Within PBEsol, Si: the Si(001) surface with 2 F and 2 O added, structure 052af5 is found to have a net change in energy since the start of -1.74 eV.

Within PBEsol, HfO2: monoclinic HfO2 with 1 Si added, and 1 Hf and 2 O removed, in charge state +2, structure a23e24 is found to have a net change in energy since the start of -0.17 eV.